| Crystal | Symmetry | Method | Result |
|---|---|---|---|
| tetragonal BaCa2Mg | P4mm, tetragonal | DFT (r2SCAN) | abs. cross section per particle volume (small sphere in water, 400–700 nm) 51 μm²/μm³; abs. cross section per particle volume (small sphere in water, 700–1350 nm) 6.6 μm²/μm³ |
| triclinic C11H16N4O2S | P-1, triclinic | r²SCAN+rVV10 | n(C 2p) per atom summed over filled states 2.8; mean energy of the filled carbon 2p states measured from the valence band edge -5.23 eV; n(H 1s) per atom summed over filled states 0.6; mean energy of the filled hydrogen 1s states measured from the valence band edge -5.92 eV; n(O 2p) per atom summed over filled states 4.7; mean energy of the filled oxygen 2p states measured from the valence band edge -4.37 eV |
| triclinic C7H5BrN2S | P-1, triclinic | r²SCAN+rVV10 shifted to the HSE06 gap | E_onset (direct absorption, α = 1/μm) 4.60 eV; calculated onset–gap separation (E_onset − E_gap) 0.04 eV; E_onset (direct absorption, α = 10/μm) 4.68 eV; direct optical absorption coefficient α at λ = 589 nm 0.00 per μm; ideal solar cell efficiency for a 0.5 μm thick absorber with direct absorption only 0.0 % |
| monoclinic EuIn4 | C2/m, monoclinic | DFT (r2SCAN) | Re(ε) at 633 nm -4.3; ε″(633 nm) 32 |
| orthorhombic Y2InGe2 | Cmmm, orthorhombic | DFT (r2SCAN) | DOS(EF) 0.36 per eV per atom |
| orthorhombic BaAu3GaAl | Cmcm, orthorhombic | DFT (r2SCAN) | n(Ba 5p) per atom summed over filled states 6.0; occupied Ba 5p band centre relative to EF -14.29 eV; n(Au 5d) per atom summed over filled states 9.7; occupied Au 5d band centre relative to EF -4.99 eV; n(Ga 4s) per atom summed over filled states 1.5; occupied Ga 4s band centre relative to EF -6.58 eV |
| BaSnTe3 | C2/m | r²SCAN+rVV10 | calculated smallest valence-to-conduction band separation at the same k-point 0.78 eV; calculated energy gap including spin-orbit interaction 0.61 eV |
| Ba2UN3 | Cmme | DFT (r2SCAN) | calculated VBM–CBM gap 0.23 eV |
| LaNi3Cu2 | Cmmm | DFT (r2SCAN) | C44 68.4 GPa; C55 49.2 GPa; C66 48.0 GPa |
| monoclinic Ba2Cu2US5 | C2/m, monoclinic | DFT (r2SCAN) | n(Ba 5p) per atom summed over filled states 6.0; mean energy of the filled barium 5p states measured from the valence band edge -13.39 eV; n(Cu 3d) per atom summed over filled states 9.7; mean energy of the filled copper 3d states measured from the valence band edge -2.43 eV; n(U 6d) per atom summed over filled states 2.5; n(U 5f) per atom summed over filled states 2.9 |
| Sb2O5 | C2/c | DFT (r2SCAN) | mh* (6° from c) 2.8 m₀; hole effective mass along b 3.3 m₀; valence-band hole effective mass at an angle of 6° to the reciprocal axis a* 8.4 m₀ |
| orthorhombic BaLaAlO4 | P212121, orthorhombic | hybrid DFT (HSE06) | calculated VBM–CBM gap 6.07 eV |